Calculated properties

## A15 Ti3Au, +1% equibiaxial strain in (001)
PET-MAD-S 1.6 (machine-learned potential) results
energy relative to the unstrained cell: 2.762 meV/atom
mean in-plane stress, positive in tension: 2.653 GPa

## monoclinic Rb2MoO4, ε = +2.25% along [100], all other strain components zero
PBEsol0 results
calculated smallest direct gap: 6.770 eV